{"formula": "ScTi₃In₃", "sg": "P6₃/m, No. 176", "xc": "DFT-PBEsol", "elastic constant C33 [GPa]": 170.0, "elastic constant C44 [GPa]": 13.81, "Poisson's ratio (Hill average)": 0.375, "longitudinal speed of sound in a polycrystal [km/s]": 4.414, "transverse speed of sound in a polycrystal [km/s]": 1.974, "elastic Debye temperature [K]": 246.9}
{"formula": "In₂MnZr₂S₆", "sg": "C2/m, No. 12", "case": "Cd-on-In substitution (Cd_In), 1 in 6", "xc": "DFT-r2SCAN", "remark": "not the ground state", "lattice constant a [Å]": 6.394, "lattice constant b [Å]": 11.13, "lattice constant c [Å]": 7.639, "mean distance from the doped site to its 6 nearest neighbours [Å]": 3.027, "change in volume per atom [%]": -1.616}
{"formula": "Cu₄Si₂Te₅Se", "sg": "P1, No. 1", "xc": "DFT (LDA)", "computed band gap [eV]": 0.2}
{"formula": "MAX-phase V₂GaC", "case": "Sb-on-Ga substitution (Sb_Ga), 1 in 8", "xc": "DFT-HSE06", "density of states within about 0.4 eV of the Fermi level [states/eV per atom]": 0.419}
{"formula": "Sn4Sb3Te", "sg": "Cmmm", "case": "Se substituting for Te, 1 in 4", "xc": "DFT-HSE06", "density of states within about 0.4 eV of the Fermi level [states/eV per atom]": 0.406}
{"formula": "CsKIn₂Pb₂", "sg": "P4mm, No. 99", "case": "neutral Cs self-interstitial (Csᵢ), 24-atom cell, from the pure elements", "xc": "r2SCAN-L", "remark": "doubtful: it includes the strain energy of another functional's geometry", "formation energy [eV]": 0.9}
{"formula": "Mg₆CoNiO₈", "sg": "P4/mmm, No. 123", "case": "neutral Mg vacancy (V_Mg) (site 3 of 3), 32-atom cell", "xc": "EV93", "net spin moment of the cell [μB]": 7.999, "largest spin moment on one atom [μB]": 1.972}
{"formula": "Si", "sg": "C2/m, No. 12", "case": "(110) surface plane, 10.8 Å film, hydrogen-capped", "measured": "bulk Si (phase not stated): smallest direct gap = 3.4 eV (4 K)", "xc": "mTASK", "computed smallest direct gap [eV]": 3.071}
{"formula": "AgI", "sg": "P6₃mc, No. 186", "measured": "AgI (cubic): band gap = 2.8 eV", "xc": "HSE06+D3(BJ)", "computed widest gap near the Fermi level [eV]": 2.545, "computed gap between filled and empty levels [eV]": 2.545}
{"formula": "MgSiPAs", "case": "(010) film, about 8 Å thick ({110} on the underlying tetragonal axes), with Bi for the outermost As", "xc": "HSE12", "computed band gap [eV]": 1.6}
{"formula": "TaMo₂ReSe₈", "sg": "Pmm2, No. 25", "case": "neutral Se vacancy (V_Se) (next to 2 Mo and 1 Re), 24-atom cell", "xc": "PBEsol+DMFT", "largest lasting moment of a d shell in the paramagnet [μB]": 0.274, "largest instantaneous moment of a d shell [μB]": 1.825}
{"formula": "BaIrZnIn", "sg": "R3m", "case": "neutral Ba interstitial, 32-atom cell, from the pure elements", "xc": "DFT-r2SCAN", "formation energy [eV]": 1.3}
{"formula": "Ga4Al2P3Sb3", "sg": "Pm", "case": "Si substituting for Ga (next to 1 P and 3 Sb), 1 in 8", "xc": "r2SCAN+D4+SOC", "remark": "doubtful", "substitution energy [eV]": 1.2}
{"formula": "RbTlO", "sg": "C2/m, No. 12", "case": "(110) surface plane, 10.6 Å film", "xc": "HISS+SOC", "computed smallest direct gap [eV]": 2.640}
{"formula": "In₃GaP₂Sb₂", "sg": "R3m, No. 160", "case": "Ge-on-Ga substitution (Ge_Ga), 1 in 4", "xc": "DFT-PBEsol", "density of states within about 0.4 eV of the Fermi level [states/eV per atom]": 0.139}
{"formula": "At2Br", "sg": "C2", "xc": "TASK", "remark": "doubtful", "hole mass (harmonic mean over directions) [m_e]": 0.630}